Calculated properties

- Nb in Im-3m, free-standing (110) slab, 1.17 nm thick,, 5 monolayers, 300 K, transport along [1-1-1]: PBEsol + non-self-consistent spin-orbit coupling on rescaled r2SCAN geometries (remark: not checked against measurements) ballistic conductance per unit width G/W 20.5 G₀/nm, G$_{ballistic}$/A 1.37 ×10¹⁵ S/m², (G$_{bal}$/A)/(G$_{bal}$/A)_bulk 0.714, σ/σ$_{bulk}$ (same constant τ) 0.591
- the gas-phase dissociative ionization e⁻ + Sn(allyl)Me3 → Sn(allyl)Me2⁺ + CH3 + 2 e⁻: ωB97M-V//ωB97X-D3(BJ) (remark: not checked against measurements) minimum energy thermochemically required for the reaction at 0 K 9.04 eV
- gas-phase electron-impact dissociative ionization e + AlF$_2$(NH$_2$) → AlF$_2$⁺ + NH$_2$ + 2e: CCSD(T)//ωB97X-D3(BJ) (remark: not checked against measurements) minimum energy thermochemically required for the reaction at 0 K 13.25 eV
- O vacancy in amorphous Ga–Zn–O with a cation ratio Ga:Zn of 1:5: HISS (remark: a learned potential made the glass; not checked against measurements) standard deviation over sites of the lowest single-hop vacancy migration barrier, charge +2 0.46 eV
- the gas-phase dissociation VCp2 → VCp + Cp: B2GP-PLYP-D3(BJ)//ωB97X-D3(BJ) (remark: not checked against measurements) bond dissociation energy at 0 K 5.14 eV
- beta-Si3N4 in P63/m, Au on Si's site, charge -3, Au relaxed off the site, no free-carrier scattering, 1e20 defects/cm³: PBEsol (partly with r2SCAN force constants) + T-matrix and Boltzmann transport (remark: the same calculation in r2SCAN missed its lab check on dopants that give free carriers; this method makes the pure crystal's conductivity far too high) average inverse relaxation time for phonon-defect scattering at 2 THz (mass term only) 11 ns⁻¹, average inverse relaxation time for phonon-defect scattering at 3 THz (mass term only) 140 ns⁻¹, average inverse relaxation time for phonon-defect scattering at 4 THz (mass term only) 470 ns⁻¹, average inverse relaxation time for phonon-defect scattering at 6 THz (mass term only) 130 ns⁻¹, average inverse relaxation time for phonon-defect scattering at 8 THz (mass term only) 79 ns⁻¹, average inverse relaxation time for phonon-defect scattering at 12 THz (mass term only) 67 ns⁻¹
- reaction [Ru(H$_2$O)$_6$]³⁺ + C$_7$H$_6$N$_2$ ⇌ [Ru(C$_7$H$_6$N$_2$)(H$_2$O)$_5$]³⁺ + H$_2$O in aqueous solution, ligand, in any protonation state: benzimidazole: ωB97M-V/SMD//B3LYP-D4 with 12 explicit outer waters (remark: this method missed its lab check; the method's mean absolute error on like measurements is 1.8 log units) log K for binding at 25 °C 9.5, Δ$_r$G° at 25 °C -54.3 kJ/mol
- one He atom on free-standing pristine hexagonal bilayer SiO2: HSE06-D3(BJ) on r2SCAN+rVV10 geometries (remark: r2SCAN+rVV10 missed its lab check on the few such cases measured; partly strain, at r2SCAN+rVV10's lattice constant) transition-state energy E$_{TS}$ for crossing the membrane, relative to the free gas 0.096 eV, E$_a$ for membrane permeation (from the physisorbed state) 0.122 eV, energy needed to climb from the intrapore minimum to the highest point on the way through 0.121 eV
- gas-phase reaction ZnMeF → ZnF + Me: a collision-limit estimate on PBE0-D3(BJ) (remark: not checked against measurements) upper limit of log10 k∞ (k∞ in s⁻¹) at 200 °C -16.3, upper limit of log10 k∞ (k∞ in s⁻¹) at 300 °C -10.4, upper limit of log10 k∞ (k∞ in s⁻¹) at 400 °C -6.2
- C on O's site near the interface of amorphous SiO2 on amorphous InGaZnO4 (model 2), 1.7 Å into the amorphous SiO2 from interface 1: HISS (remark: one site in one model; one charge is only metastable; the same calculation in HSE06 missed its lab check) Fermi level above the amorphous InGaZnO$_4$ VBM at which charge states +1 and 0 have equal formation energy 3.76 eV
- (2×1)-reconstructed Ge(100) surface with each dimer atom capped by a single H, band of the symmetric C-H stretch of CH3 bonded to C (3 modes per cell) at the reacting site after the step Ge-H* + Hf(NEtMe)4 → Ge-Hf(NEtMe)3* + HNEtMe, simulation cell of 1.3 nm²: r2SCAN+rVV10 (remark: the product may have lower forms) average length of the bonds undergoing the stretching vibration 1.093 Å, Cartesian force constant of the bonded pair projected onto the bond axis 29.7 eV/Å²
- gas-phase dissociation AcOEt → OEt + CH3CO, parent molecule: ethyl acetate: ωB97M-V//ωB97X-D3(BJ) (remark: not checked against measurements; a structure keeps a stray imaginary mode) bond dissociation energy at 0 K 4.17 eV
- a-Si$_4$O$_5$N$_2$, reaction Si-O + H2O → Si-OH + H-O of one molecule with one Si-O bond, one bond chosen for a low TS, 1.65 Å long, coordination 2 O + 2 N at the attacked Si and 2 Si at the leaving O, angle at that O 91°: transition-state theory on r2SCAN+rVV10 (remark: not checked against measurements; a learned potential made the glass; may be several orders of magnitude too high; the highest of 2 saddles; no tunnelling or back reaction) intrinsic rate constant at 25 °C with the molecule in place at the bond (log10 of the value in s⁻¹) 10.0, log₁₀ k$_{eff}$ (effective rate per bond in s⁻¹, equilibrium with 1 bar gas, 25 °C) 5.4
- H interstitial in amorphous In$_2$O$_3$, average over sites: HSE06 (relaxed in HSE06) (remark: a learned potential made the glass; not checked against measurements; the RPA puts such levels lower in energy; some of its traps are shallow in r2SCAN, and may ionise in a larger cell) transition level ε(1−/1+) measured down from the CBM -1.06 eV, energy separation E$_C$ − E$_T$ for the +1/-1 transition, each charge state having made any downhill hop -1.07 eV
- surface-bound atomic hydrogen on iridium (111), H coverage 1.7 atoms/nm², lowest-energy site: rev-vdW-DF2 wavenumber ν̃ of the lowest of three localised hydrogen vibrations in a static lattice 387 cm-1, H local vibrational mode (LVM) frequency, middle of three, host frozen 419 cm-1, H vibrational frequency (highest of three modes, frozen lattice) 2126 cm-1
- surface step TiHF$_3$* + H* ⟶ TiF$_3$* + H$_2$* on Al$_3$Ti(110) terminated by Al: harmonic transition-state theory on optB88-vdW//rev-vdW-DF2 (remark: the same calculation in rev-vdW-DF2 missed its lab check on barriers; the saddle is only one stage's, and another may be higher; DFT didn't follow the whole path) base-10 logarithm of the per-site forward rate constant in s⁻¹ at 200 °C and unit coverages 4.5, base-10 logarithm of the per-site forward rate constant in s⁻¹ at 300 °C and unit coverages 6.1, base-10 logarithm of the per-site forward rate constant in s⁻¹ at 400 °C and unit coverages 7.2, lg(k$_{rev}$/s⁻¹) at 300 °C, site-normalised, unit coverages 8.5
- the reaction cyclo[CH2CH2CHCHCH]* → CpH* + H* on Ru/Si-terminated CsCl-type RuSi(110): RPBE//rev-vdW-DF2 (remark: not checked against measurements) energy change of the surface reaction, each species adsorbed on its own 0.14 eV
- O vacancy near the interface of SiO$_2$ on the polar faces of Al$_{0.25}$Ga$_{0.75}$N, 1.0 Å into the amorphous SiO2 from interface 1, the metal face, (0001), of Al0.25Ga0.75N against SiO2, total charge +1, reaction: H in the O vacancy → the vacancy + H on a nearby anion: r2SCAN meta-GGA (remark: one path at one site in one model; only H's modes are counted; not checked against measurements) zero-point energy contribution to the forward reaction barrier for hydrogen (¹H) -0.073 eV, ΔZPE of the forward barrier for D -0.052 eV, zero-point shift of the backward barrier, protium -0.144 eV, ΔZPE‡_rev (D) -0.102 eV, change in reaction energy due to zero-point energy, for hydrogen 0.071 eV, ZPE correction to the reaction energy (D) 0.050 eV
- non-crystalline In–Ga–Zn oxide with [In]:[Ga]:[Zn] = 1:4:1, Zn atom (bonded to 5 O; 2.92 Å from the defect) at an O vacancy holding one H (charge +1; as H on metal; the missing O was bonded to 3 Ga; nearest metals Ga at 1.8 Å, Ga at 2.0 Å, Ga at 2.2 Å, Ga at 3.1 Å and Zn at 3.1 Å): LAK on r2SCAN geometries (remark: such values missed their lab check; a learned potential made the glass) ⁶⁷Zn C_Q -15.7 MHz
- the gas-phase insertion SiH(CH3)3 + SiHCl → CH3Si(CH3)2SiH2Cl: r2SCAN-D4//ωB97X-D3(BJ) (remark: the same calculation in ωB97M-V missed its lab check on activation energies) activation enthalpy at 298 K relative to the separated reactants on the singlet surface -43.6 kJ/mol
- octafluorocyclobutane adsorbed on bare bixbyite Y2O3(111), associative (non-dissociative) adsorption at 0.52 nm⁻²: rev-vdW-DF2//r2SCAN+rVV10 (remark: not checked against measurements) E$_{slab}$+ads − E$_{slab}$ − E$_{ads}$,free -0.49 eV
- conversion of HF and SiH(OH)$_2$(GeH$_3$) to SiF(OH)$_2$(GeH$_3$) and H$_2$ in an aqueous medium, 1 M undissociated species in pure water, implicit solvent only: LC-ωPBE-D3(BJ)/SMD//B3LYP-D4 (remark: checked against only a few measurements; the continuum hydrates HF too weakly) free energy of reaction ΔG$_r$ (T = 25 °C) -120.7 kJ/mol
- e + TaCl$_5$(PH$_3$) → Cl + TaCl$_4$(PH$_3$)+ + 2e (dissociative ionization, gas phase): ωB97M-V//ωB97X-D3(BJ) (remark: not checked against measurements) minimum energy thermochemically required for the reaction at 0 K 10.49 eV
- zincblende GaN with 2.08% of the cations replaced by Mg and 2.08% of the anions by O, zero stress, one Ga$_{47}$MgN$_{47}$O special quasirandom structure (SQS): r2SCAN+rVV10 V/N$_{cation}$ 22.67 Å³